harmonic transition-state theory on rev-vdW-DF2 gives SiHCl2* → SiHCl* + Cl* on the Si/Ti-terminated C54-TiSi2(131) surface (lattice parameters a < b < c) (remark: this method missed its lab check on barriers; no saddle, as the path falls straight to the products) a base-10 logarithm of the forward reaction rate constant in s⁻¹ at 200 °C of 12.9, a base-10 logarithm of the forward reaction rate constant in s⁻¹ at 300 °C of 12.7, a base-10 logarithm of the forward reaction rate constant in s⁻¹ at 400 °C of 12.6 and a log10 of the site-normalized backward rate constant in s⁻¹ at unit coverages, 300 °C of 4.6.
harmonic transition-state theory on r2SCAN+rVV10//rev-vdW-DF2 gives bromine transfer from SiBrCl* to the Sc/Si-terminated ScSi(010) surface (c < a < b axis convention) to give SiCl* and Br* (remark: the same calculation in rev-vdW-DF2 missed its lab check on barriers; the saddle is mainly another motion than the bond's breaking) a base-10 logarithm of the forward reaction rate constant in s⁻¹ at 200 °C of 12.2, a base-10 logarithm of the forward reaction rate constant in s⁻¹ at 300 °C of 12.2 and a base-10 logarithm of the forward reaction rate constant in s⁻¹ at 400 °C of 12.2.
harmonic transition-state theory on rev-vdW-DF2 predicts that the elementary step Al(CH3)Cl* → AlCl* + CH3* on RhAl(110) (Al/Rh termination) precovered with 5.9 Al(CH3) per nm² (cell cross-section 1.01 nm^2) (remark: this method missed its lab check on clean surfaces' barriers; the layer rearranges into a higher form than its reference, and a lower one may exist; a lower path, on which other bonds change too, may exist; only an estimate, as no saddle converged) has a base-10 logarithm of the forward reaction rate constant in s⁻¹ at 200 °C of -24.4, a base-10 logarithm of the forward reaction rate constant in s⁻¹ at 300 °C of -17.9, a base-10 logarithm of the forward reaction rate constant in s⁻¹ at 400 °C of -13.3 and a log10 of the site-normalized backward rate constant in s⁻¹ at unit coverages, 300 °C of -7.4.
harmonic transition-state theory on optB88-vdW//rev-vdW-DF2 predicts that the reaction HCHO* → CH2* + O* on Ru(0001) precovered with 1.9 chd per nm² (1.59 nm² cell, chd: 1,3-cyclohexadiene) (remark: the same calculation in rev-vdW-DF2 missed its lab check on clean surfaces' barriers) has a base-10 logarithm of the forward reaction rate constant in s⁻¹ at 200 °C of 3.9, a base-10 logarithm of the forward reaction rate constant in s⁻¹ at 300 °C of 5.5, a base-10 logarithm of the forward reaction rate constant in s⁻¹ at 400 °C of 6.7 and a log10 of the site-normalized backward rate constant in s⁻¹ at unit coverages, 300 °C of -3.8.
harmonic transition-state theory on rev-vdW-DF2 gives the reaction Zr(CH3)Cp2Cl* → ZrCp2Cl* + CH3* on Al-terminated D023-ZrAl3(110) (remark: this method missed its lab check on barriers; only an estimate, as no saddle converged) a base-10 logarithm of the forward reaction rate constant in s⁻¹ at 200 °C of 6.0, a base-10 logarithm of the forward reaction rate constant in s⁻¹ at 300 °C of 7.2, a base-10 logarithm of the forward reaction rate constant in s⁻¹ at 400 °C of 8.0 and a log10 of the site-normalized backward rate constant in s⁻¹ at unit coverages, 300 °C of 1.0.
harmonic transition-state theory on rev-vdW-DF2 predicts that the reaction RuCp2* → Ru(Cp)* + (Cp)* on Al-terminated RuAl(100) precovered with 2.5 (Cp) per nm² (cell cross-section 1.61 nm^2) (remark: this method missed its lab check on clean surfaces' barriers; only an estimate, as no saddle converged; may be too fast, as any rise to the separated fragments isn't counted) has a base-10 logarithm of the forward reaction rate constant in s⁻¹ at 200 °C of -16.8, a base-10 logarithm of the forward reaction rate constant in s⁻¹ at 300 °C of -11.8, a base-10 logarithm of the forward reaction rate constant in s⁻¹ at 400 °C of -8.3 and a log10 of the reactive sticking coefficient at 300 °C, neglecting site blocking by the layer of -22.9.
harmonic transition-state theory on rev-vdW-DF2 gives H transfer from adsorbed SiHCH2CHCH2 to the Ni/Si-terminated NiSi(010) surface (unit cell with b < a < c) to give SiCH2CHCH2* and H* (remark: this method missed its lab check on barriers) a base-10 logarithm of the forward reaction rate constant in s⁻¹ at 200 °C of 7.9, a base-10 logarithm of the forward reaction rate constant in s⁻¹ at 300 °C of 8.8, a base-10 logarithm of the forward reaction rate constant in s⁻¹ at 400 °C of 9.4 and a log10 of the site-normalized backward rate constant in s⁻¹ at unit coverages, 300 °C of 8.6.
harmonic transition-state theory on RPBE//rev-vdW-DF2 predicts that the reaction Ir(C2H4)2(Cp)* → Ir(C2H4)(Cp)* + C2H4* on Ir(111) precovered with 7.4 O per nm² (cell cross-section 1.61 nm^2) (remark: the barrier may be far too high, as the path may not begin at the reactant's lowest pose; DFT didn't follow the whole path; may be too fast, as any rise to the separated fragments isn't counted; the reactant is unbound in this method, so this means little) has a base-10 logarithm of the forward reaction rate constant in s⁻¹ at 200 °C of -2.7, a base-10 logarithm of the forward reaction rate constant in s⁻¹ at 300 °C of 0.2 and a base-10 logarithm of the forward reaction rate constant in s⁻¹ at 400 °C of 2.2.
harmonic transition-state theory on rev-vdW-DF2 gives Ni(CO)4* → Ni(CO)3* + CO* over NiAl(110) terminated by Al and Ni, CO precoverage 4.3 nm⁻² (cell cross-section 0.94 nm^2) (remark: this method missed its lab check on clean surfaces' barriers; an adsorbed state may be short-lived; it may split as it lands; may be too fast, as any rise to the separated fragments isn't counted) a base-10 logarithm of the forward reaction rate constant in s⁻¹ at 200 °C of 12.3 and a base-10 logarithm of the forward reaction rate constant in s⁻¹ at 300 °C of 12.3.
harmonic transition-state theory on rev-vdW-DF2 predicts that the reaction Rh(CH2CHCHCH2)(Cp)* → Rh(CH2CHCHCH)(Cp)* + H* on Rh(111) (remark: this method missed its lab check on barriers; an adsorbate's ring lies on the surface, and has nearly left its metal; DFT didn't follow the whole path) has a base-10 logarithm of the forward reaction rate constant in s⁻¹ at 200 °C of 7.7, a base-10 logarithm of the forward reaction rate constant in s⁻¹ at 300 °C of 8.6 and a base-10 logarithm of the forward reaction rate constant in s⁻¹ at 400 °C of 9.2.
harmonic transition-state theory on r2SCAN+rVV10//rev-vdW-DF2 gives the reaction SiF3CH3* → SiF2CH3* + F* on Mo/Si-terminated tetragonal MoSi2(110) (remark: the same calculation in rev-vdW-DF2 missed its lab check on barriers; DFT didn't follow the whole path) a base-10 logarithm of the forward reaction rate constant in s⁻¹ at 200 °C of 5.2, a base-10 logarithm of the forward reaction rate constant in s⁻¹ at 300 °C of 6.4, a base-10 logarithm of the forward reaction rate constant in s⁻¹ at 400 °C of 7.3, a log10 of the site-normalized backward rate constant in s⁻¹ at unit coverages, 300 °C of 7.3 and a log10 of the reactive sticking coefficient at 300 °C of -5.3.
harmonic transition-state theory on optB88-vdW//rev-vdW-DF2 gives the SiH3SiH2SiH2–H bond-breaking step Si3H8* → SiH3SiH2SiH2* + H* on Si-terminated CoSi2(111) with 1.8 PF3 nm⁻² preadsorbed (cell cross-section 1.12 nm^2) (remark: the same calculation in rev-vdW-DF2 missed its lab check on clean surfaces' barriers) a base-10 logarithm of the forward reaction rate constant in s⁻¹ at 200 °C of 5.7, a base-10 logarithm of the forward reaction rate constant in s⁻¹ at 300 °C of 6.8, a base-10 logarithm of the forward reaction rate constant in s⁻¹ at 400 °C of 7.6, a log10 of the site-normalized backward rate constant in s⁻¹ at unit coverages, 300 °C of 2.9 and a log10 of the reactive sticking coefficient at 300 °C, neglecting site blocking by the layer of -3.3.
harmonic transition-state theory on r2SCAN+rVV10//rev-vdW-DF2 predicts that the reaction Cu(Me-amd)* → Cu(CH3NC(CH3)NCH2)* + H* on Al-terminated θ-CuAl2(001) precovered with 2.7 CH3CH(CH2)CH3 per nm² (1.46 nm² cell, Me-amd: N,N'-dimethylacetamidinate) (remark: the same calculation in rev-vdW-DF2 missed its lab check on clean surfaces' barriers; the surface itself rearranges; the layer rearranges into a higher form than its reference, and a lower one may exist; the search may have missed a lower arrangement of the layer; may be too fast, as any rise to the separated fragments isn't counted) has a base-10 logarithm of the forward reaction rate constant in s⁻¹ at 200 °C of 5.7, a base-10 logarithm of the forward reaction rate constant in s⁻¹ at 300 °C of 6.8, a base-10 logarithm of the forward reaction rate constant in s⁻¹ at 400 °C of 7.6 and a log10 of the reactive sticking coefficient at 300 °C, neglecting site blocking by the layer of 0.0.
harmonic transition-state theory on optB88-vdW//rev-vdW-DF2 gives the reaction of adsorbed Ti(CH3)Cl3 with adsorbed H to form adsorbed Ti(CH3)Cl2 and adsorbed HCl on the Al-terminated (110) facet of Al3Ti (remark: the same calculation in rev-vdW-DF2 missed its lab check on barriers; DFT didn't follow the whole path) a common logarithm of the rate constant of the forward reaction in s⁻¹ per site, at 200 °C and unit coverages of -6.5, a common logarithm of the rate constant of the forward reaction in s⁻¹ per site, at 300 °C and unit coverages of -2.9, a common logarithm of the rate constant of the forward reaction in s⁻¹ per site, at 400 °C and unit coverages of -0.3 and a log10 of the site-normalized backward rate constant in s⁻¹ at unit coverages, 300 °C of 10.0.
harmonic transition-state theory on RPBE//rev-vdW-DF2 gives the reaction Si(CH3)2(N(C(CH3)(NCH3))(CH3))* → Me-amd* + Si(CH3)2* on Co(0001) (Me-amd: N,N'-dimethylacetamidinate) a base-10 logarithm of the forward reaction rate constant in s⁻¹ at 200 °C of 9.4, a base-10 logarithm of the forward reaction rate constant in s⁻¹ at 300 °C of 10.1, a base-10 logarithm of the forward reaction rate constant in s⁻¹ at 400 °C of 10.5 and a log10 of the site-normalized backward rate constant in s⁻¹ at unit coverages, 300 °C of 6.5.
harmonic transition-state theory on rev-vdW-DF2 predicts that the elementary step MoO2(acac)2(ads) → MoO(acac)2(ads) + O(ads) on H-precovered Mo(321) (7.8 H per nm²) (1.67 nm² cell, acac: acetylacetonate) (remark: this method missed its lab check on clean surfaces' barriers; the barrier may be far too high, as the path may not begin at the reactant's lowest pose; no saddle was found on the path; may be too fast, as any rise to the separated fragments isn't counted) has a base-10 logarithm of the forward reaction rate constant in s⁻¹ at 200 °C of 2.4, a base-10 logarithm of the forward reaction rate constant in s⁻¹ at 300 °C of 4.4, a base-10 logarithm of the forward reaction rate constant in s⁻¹ at 400 °C of 5.8 and a log10 of the reactive sticking coefficient at 300 °C, neglecting site blocking by the layer of 0.0.